Q: What does r2SCAN meta-GGA give for a Be8Cd8Si16As31P(1-11) slab (space group P1)?
A: The surface energy per unit area is 0.74 J/m2.

Task: estimate the r2SCAN meta-GGA result for a ScAgIn(21-31) slab (space group P-62m).
Answer: surface energy per unit area 1.16 J/m2

Task: estimate the r2SCAN+rVV10 result for a ZrTa2C(110) slab (space group Cmmm).
Answer: surface energy per unit area 2.99 J/m2

Q: What does r2SCAN+D4 give for a VS2Cl2(11-4) slab (space group P-1)?
A: The surface energy per unit area is 0.19 J/m2.

Q: What does r2SCAN+rVV10 give for a Zr3ZnN(130) slab (space group Cmcm)?
A: The surface energy per unit area is 2.03 J/m2.

Task: estimate the r2SCAN+U result for a Zn2Fe3CrO8(11-23) slab (space group R-3m) (remark: may be polar).
Answer: surface energy per unit area 1.49 J/m2

Q: What does r2SCAN meta-GGA give for the (001) surface of Mg4InAl3Cr4S16 (space group P2/m)?
A: The surface energy per unit area is 0.69 J/m2.

Task: estimate the r2SCAN meta-GGA result for a NbPd2(015) slab (space group Immm).
Answer: surface energy per unit area 2.23 J/m2